reactant complex of the gas-phase protolysis WHCp2(OH) + H2O → WCp2(OH)2 + H2, spin singlet by ωB97M-V//ωB97X-D3(BJ) (remark: not checked against measurements) => enthalpy at 298 K with respect to the infinitely separated reactants -44.2 kJ/mol
WSi2 [No. 139], Sb diffusion via vacancies, substituting for Si, as a complex with a vacant Si site by PBEsol on r2SCAN geometries (remark: not checked against measurements; may not be converged with the cell's size) => E_b(solute–vacancy), with E_b > 0 for attraction 1.01 eV